Simulation summary

compound; symmetry; theory; avg. Bader charge (Ni) [e]; avg. Bader charge (H) [e]; avg. Bader charge (I) [e]; avg. Bader charge (O) [e]
NiH3IO6·6H2O; Pc, monoclinic; r2SCAN+rVV10; 1.40; 0.64; 3.66; -1.22